{"formula": "beta-Si3N4", "sg": "P63/m", "case": "interstitial O, charge -2", "xc": "HSE06 hybrid DFT", "O-Si bond length (2 nearest Si atoms) [Å]": 1.76, "force constant k of the O–Si stretch (2 nearest Si atoms) [eV/Å²]": 8.7, "distance between O and its nearest N neighbour [Å]": 2.26, "O–N stretching force constant for the nearest N atom [eV/Å²]": 11.6, "2nd shortest O-N interatomic distance around O [Å]": 2.40, "O–N stretching force constant for the 2nd nearest N atom [eV/Å²]": 7.4}